Computed values

Crystal; Symmetry; Case; Functional; Remark; Theoretical band gap [eV]
(010) Pb3SeTe2 surface; Pmmn, orthorhombic; film thickness 6.4 Å; rSCAN; -; 1.49
Ru2RhNi2Al5; P4mm; (110) surface, 4.2 Å film; DFT-PBEsol; -; 0.00
(11-20) ZnMgS2 surface; P3m1, trigonal; film thickness 5.8 Å; PBEsol+D3; -; 2.93
(11-20) Ga2BP3 surface; P3m1, trigonal; film thickness 5.4 Å; DFT-HSE06; -; 0.52
(11-20) CaBaS2 surface; P63/mmc, hexagonal; film thickness 6.2 Å; r2SCAN+rVV10+SOC; -; 2.25
Pb8S4Te3Se; -; 2D sheet; HSE06@PBE; -; 1.63
Al6In3BC2; C2/m, monoclinic; -; DFT-HSE06; -; 0.00
(010) HgCsFCl2 surface; P21/m, monoclinic; film thickness 4.5 Å; sX-LDA; doubtful: the cells may differ in a second way, such as a distortion that only some of them made, so their differences needn't come from the stated change; 4.74
(100) Ni5Ta surface; C2/m, monoclinic; film thickness 15.2 Å; DFT-PBEsol; -; 0.00
MoTa2HfC3; Cm, monoclinic; -; HSE12s; -; 0.00
(001) AlGaCl4 surface; P21/c, monoclinic; film thickness 4.7 Å; HSE12; -; 5.72
Zr6GeBi2; P-62m; (10-10) surface, 19.8 Å film; DFT-HSE06; -; 0.00
(010) CdPb3SSe3 surface; Cm, monoclinic; film thickness 8.4 Å; DFT-HSE06; -; 2.13
Ni2Ir8V; C2/m, monoclinic; -; DFT-HSE06; -; 0.00
Hg2Zn3S3Te2; Cm; -; DFT-HSE06; -; 0.00
(10-10) Ag2LaMg surface; P63/mmc, hexagonal; film thickness 4.2 Å; DFT-PBEsol; -; 0.00